Calculated properties

HfGeF8 (Pmma) was studied in r2SCAN+rVV10, where its mean atomic volume equals 12 Å^3/atom.